Simulation summary

We ran transition-state theory on HSE06-D3(BJ)//r2SCAN+rVV10 on the reaction [C4H9S]* + Ru(EtCp)2 → EtCp* + [C4H9S]Ru(EtCp) (Ru(EtCp)2 = bis(ethylcyclopentadienyl)ruthenium) at a full inhibitor layer of butanethiol (bound by BuSH + OH* → C4H9S* + H2O; 5.2 per nm²) on amorphous InGaZnO4 with 6.9 OH per nm² (1.16 nm² cell, gas at 10 Pa) (remark: not checked against measurements; from a constrained structure, not a true saddle; one patch of a glass that a learned potential made; the slab has a lower form; with estimated vibrations) and found that its Arrhenius activation energy of the surface reaction starting from the adsorbed state at 250 °C is 3.91 eV, its decadic logarithm of the rate coefficient in s⁻¹ for reaction out of the adsorbed state at 250 °C is -25.0 and its log10 of the probability of reaction per gas-surface collision at 250 °C is -37.4.
We ran HSE06 on r2SCAN geometries on an O atom (bonded to 2 Ga and 1 Zn; 2.87 Å from the defect) at interstitial H (charge +1; as a hydroxyl; nearest metals Zn at 2.4 Å, In at 2.6 Å, Ga at 2.6 Å, In at 2.7 Å and In at 2.8 Å) in amorphous InGaZnO_x (In/Ga/Zn molar ratio 10/1/1) (remark: such values missed their lab check; a learned potential made the glass) and found that its ¹⁷O quadrupolar coupling constant C_Q is 4.60 MHz.